Computed values

## CoLuPO (space group P4/nmm), (001)-plane biaxial strain: +1.5%, cell clamped out of plane
PBEsol+DMFT results
largest lasting moment of a d shell in the paramagnet: 0.280 μB
largest instantaneous moment of a d shell: 1.405 μB
mass enhancement of the quasiparticles: 1.504

## InNb4GeN2 (space group P-6m2)
PBEsol+DMFT results
largest lasting moment of a d shell in the paramagnet: 0.074 μB
largest instantaneous moment of a d shell: 1.700 μB
mass enhancement of the quasiparticles: 1.091

## Nb2TaN3 (space group P31m)
PBEsol+DMFT results
largest lasting moment of a d shell in the paramagnet: 0.070 μB
largest instantaneous moment of a d shell: 1.636 μB
mass enhancement of the quasiparticles: 1.066

## Zr5TiSn2 (space group I4/mmm)
PBEsol+DMFT results
largest lasting moment of a d shell in the paramagnet: 0.468 μB
largest instantaneous moment of a d shell: 1.695 μB
mass enhancement of the quasiparticles: 1.101

## Au6Nb2Ta (space group R-3m)
PBEsol+DMFT results
largest lasting moment of a d shell in the paramagnet: 0.121 μB
largest instantaneous moment of a d shell: 1.766 μB
mass enhancement of the quasiparticles: 1.083

## AgMnSc2C (space group P4/mmm), uniaxial strain ∥ [001]: +1.5%
PBEsol+DMFT results
largest lasting moment of a d shell in the paramagnet: 2.719 μB
largest instantaneous moment of a d shell: 3.086 μB

## InRu2Ta (space group P4/mmm)
PBEsol+DMFT results
largest lasting moment of a d shell in the paramagnet: 0.075 μB
largest instantaneous moment of a d shell: 1.470 μB
mass enhancement of the quasiparticles: 1.169

## CaIrRuSn2 (space group I-4m2)
PBEsol+DMFT results
largest lasting moment of a d shell in the paramagnet: 0.101 μB
largest instantaneous moment of a d shell: 1.438 μB
mass enhancement of the quasiparticles: 1.097

## AlRuW2 (space group Cmmm)
PBEsol+DMFT results
largest lasting moment of a d shell in the paramagnet: 0.134 μB
largest instantaneous moment of a d shell: 1.526 μB
mass enhancement of the quasiparticles: 1.073

## TiSe (space group Pm-3m)
PBEsol+DMFT results
largest lasting moment of a d shell in the paramagnet: 0.119 μB
largest instantaneous moment of a d shell: 1.545 μB
mass enhancement of the quasiparticles: 1.242

## PtCoW (space group Imm2), uniaxial strain ∥ [010]: -2%
PBEsol+DMFT results
largest lasting moment of a d shell in the paramagnet: 0.282 μB
largest instantaneous moment of a d shell: 1.483 μB
mass enhancement of the quasiparticles: 1.362

## Sc3FeN (space group Pm-3m)
PBEsol+DMFT results
largest lasting moment of a d shell in the paramagnet: 1.797 μB
largest instantaneous moment of a d shell: 2.378 μB
mass enhancement of the quasiparticles: 3.075